First-principles data

Compound & Case & Functional & Result \\
\hline
gaseous SiF3Br⁻ & doublet, anion of: bromotrifluorosilane & ωB97X-D3(BJ) & maximum Hirshfeld spin population on a single F atom 0.09; Br Hirshfeld spin population 0.26 \\
gaseous C6HF5⁺ & doublet, cation of: pentafluorobenzene & ωB97X-D3(BJ) & maximum Hirshfeld spin population on a single F atom 0.07; lowest Hirshfeld spin population on one C atom that bears no H -0.03; highest Hirshfeld spin population on one C atom that bears no H 0.21; sum of Hirshfeld atomic spin populations over the CH group -0.03 \\